First-principles data

Ti2ZrTe4 (space group C2/m, monoclinic)
functional: DFT-r2SCAN
volume: 25.7 Å³/atom